Computed values

PET-OMAD-S (machine-learned potential) run on B₂Al₄AsSb₅ (#156) (remark: without LO-TO splitting) finished: maximum zone-center phonon frequency (no LO-TO splitting) = 544 cm^-1
DFT-PBEsol run on Al₃P₂As (#156), (0001) biaxial strain, ε∥ = +2.25%, ε⊥ = 0 finished: energy relative to the unstrained structure = 12.78 meV/atom, average in-plane stress (σxx + σyy)/2 (tensile > 0) = 4.115 GPa
PET-OMAD-S (machine-learned potential) run on Mg₂SnSiO₆ (#146) finished: arithmetic mean of the Voigt and Reuss shear moduli = 96.55 GPa, Young's modulus E in the Hill approximation = 242.1 GPa, highest Gamma-point phonon wavenumber of the calculated cell = 690.3 cm^-1, energy of mixing ΔE_mix (reference states: MgSiO₃ and MgSnO₃, both in space group R3̄) = 31.48 meV/atom, Voigt-Reuss-Hill Poisson ratio ν_VRH = 0.254, longitudinal acoustic velocity (polycrystalline average) = 7.782 km s⁻¹
GLLB-SC run on 10H-ZnS (#186), (112̄0) biaxial strain, ε = +1.5% finished: theoretical energy gap = 3.42 eV; vs observed: unstrained ZnS (sphalerite, F-43m): band gap 3.6 eV
HSE12s run on Y3Hg2Ga (P4/mmm), on the lattice of Y3Au2Ga finished: DOS within ~0.2 eV of EF = 0.559 states/eV per atom
OFR2 run on TiNi2Sn (Fm-3m) finished: DOS within ~0.2 eV of EF = 0.640 states/eV per atom, average Fermi velocity = 3.247 10⁵ m/s
DFT (LDA) run on LiFePb₂O₆ (lithium iron lead oxide) (#146) finished: DOS within ~0.2 eV of EF = 0.329 states/eV per atom, degree of spin polarisation around EF = -79.79 %, highest spin moment of any atom = 1.273 μ_B
SevenNet-0 (machine-learned potential) run on FeIr7 (Fm-3m) (remark: not the ground state) finished: ΔEf = 0.01 eV atom⁻¹